{"formula": "Hg2Cd2ZnSe5", "sg": "C2", "xc": "derived from DFT (r2SCAN)", "r²SCAN bandgap before the G₀W₀ correction [eV]": 0.45}
{"formula": "terbium rhodium oxide TbRhO3", "sg": "Pnma", "xc": "derived from DFT (r2SCAN)", "remark": "4f levels left out", "r²SCAN bandgap before the G₀W₀ correction [eV]": 1.16}
{"formula": "iron zirconium tantalum oxide FeZrTaO6", "sg": "P42nm", "xc": "DFT (r2SCAN)", "r²SCAN bandgap before the G₀W₀ correction [eV]": 1.95}
{"formula": "thallium sulfide Tl2S3", "sg": "Cmc21", "xc": "derived from DFT (r2SCAN)", "r²SCAN bandgap before the G₀W₀ correction [eV]": 0.90}
{"formula": "lithium indium selenide LiInSe2", "sg": "R-3m", "xc": "derived from DFT (r2SCAN)", "r²SCAN bandgap before the G₀W₀ correction [eV]": 1.30}
{"formula": "copper cadmium indium selenide CuCd2InSe4", "sg": "I-42m", "xc": "derived from DFT (r2SCAN)", "r²SCAN bandgap before the G₀W₀ correction [eV]": 0.28}
{"formula": "YAlO3 perovskite", "xc": "derived from DFT (r2SCAN)", "r²SCAN bandgap before the G₀W₀ correction [eV]": 6.26}
{"formula": "FeAsS", "sg": "P21/c", "xc": "derived from DFT (r2SCAN)", "r²SCAN bandgap before the G₀W₀ correction [eV]": 0.83}
{"formula": "ErPSe4", "sg": "P-1", "xc": "derived from DFT (r2SCAN)", "remark": "4f levels left out", "r²SCAN bandgap before the G₀W₀ correction [eV]": 1.60}
{"formula": "Cd2Sb2O7", "sg": "Fd-3m", "xc": "derived from DFT (r2SCAN)", "r²SCAN bandgap before the G₀W₀ correction [eV]": 1.40}
{"formula": "K2PbCl4", "sg": "Pbam", "xc": "derived from DFT (r2SCAN)", "r²SCAN bandgap before the G₀W₀ correction [eV]": 3.76}
{"formula": "Cd2PtO4", "sg": "Pbam", "xc": "derived from DFT (r2SCAN)", "r²SCAN bandgap before the G₀W₀ correction [eV]": 1.01}
{"formula": "calcite-type ScBO3", "xc": "derived from DFT (r2SCAN)", "r²SCAN bandgap before the G₀W₀ correction [eV]": 4.81}
{"formula": "FePSe", "sg": "P21/c", "xc": "derived from DFT (r2SCAN)", "r²SCAN bandgap before the G₀W₀ correction [eV]": 1.20}
{"formula": "silver magnesium fluoride AgMg2F5", "sg": "Cmmm", "xc": "derived from DFT (r2SCAN)", "r²SCAN bandgap before the G₀W₀ correction [eV]": 3.28}
{"formula": "Ba2NbO3N", "sg": "Pnma", "case": "start: r²SCAN", "xc": "derived from DFT (r2SCAN)", "r²SCAN bandgap before the G₀W₀ correction [eV]": 3.52}
{"formula": "sodium magnesium chloride Na2MgCl4", "sg": "Pbam", "xc": "derived from DFT (r2SCAN)", "r²SCAN bandgap before the G₀W₀ correction [eV]": 5.80}
{"formula": "AgIn3P2Te2", "sg": "P-4m2", "xc": "derived from DFT (r2SCAN)", "r²SCAN bandgap before the G₀W₀ correction [eV]": 0.35}
{"formula": "AlPSe2S2", "sg": "P222", "xc": "derived from DFT (r2SCAN)", "r²SCAN bandgap before the G₀W₀ correction [eV]": 2.02}
{"formula": "gallium tin telluride Ga2SnTe", "sg": "I-42d", "xc": "derived from DFT (r2SCAN)", "r²SCAN bandgap before the G₀W₀ correction [eV]": 0.38}
{"formula": "calcium mercury oxide Ca4HgO5", "sg": "C2/m", "xc": "derived from DFT (r2SCAN)", "r²SCAN bandgap before the G₀W₀ correction [eV]": 2.04}
{"formula": "mercury cadmium telluride HgCd4Te5", "sg": "R3m", "xc": "derived from DFT (r2SCAN)", "r²SCAN bandgap before the G₀W₀ correction [eV]": 0.65}
{"formula": "CuPN2", "sg": "I-42d", "xc": "derived from DFT (r2SCAN)", "r²SCAN bandgap before the G₀W₀ correction [eV]": 2.13}
{"formula": "Ag2CdSiSeS3", "sg": "Cm", "xc": "derived from DFT (r2SCAN)", "r²SCAN bandgap before the G₀W₀ correction [eV]": 1.20}
{"formula": "potassium lithium zirconium selenide KLiZrSe3", "sg": "Cmcm", "xc": "derived from DFT (r2SCAN)", "r²SCAN bandgap before the G₀W₀ correction [eV]": 1.23}
{"formula": "NiWO4", "sg": "P2/c", "case": "start: r²SCAN", "xc": "DFT (r2SCAN)", "r²SCAN bandgap before the G₀W₀ correction [eV]": 2.23}
{"formula": "Bi2(SO3)2(SO4)", "sg": "C2/c", "xc": "derived from DFT (r2SCAN)", "r²SCAN bandgap before the G₀W₀ correction [eV]": 4.04}
{"formula": "barium bismuth oxide Ba4Bi2O9", "sg": "P-1", "xc": "derived from DFT (r2SCAN)", "r²SCAN bandgap before the G₀W₀ correction [eV]": 1.36}
{"formula": "magnesium aluminum chromium sulfide Mg2AlCr3S8", "sg": "R-3m", "case": "start: r²SCAN", "xc": "DFT (r2SCAN)", "r²SCAN bandgap before the G₀W₀ correction [eV]": 2.15}
{"formula": "sodium bismuth hafnium oxide NaBiHf2O6", "sg": "Pmn21", "xc": "derived from DFT (r2SCAN)", "r²SCAN bandgap before the G₀W₀ correction [eV]": 3.78}
{"formula": "glaserite-type Tl2MoO4", "sg": "P-3m1", "xc": "derived from DFT (r2SCAN)", "r²SCAN bandgap before the G₀W₀ correction [eV]": 3.43}
{"formula": "Ag2CdSiS4", "sg": "Pc", "xc": "derived from DFT (r2SCAN)", "r²SCAN bandgap before the G₀W₀ correction [eV]": 1.86}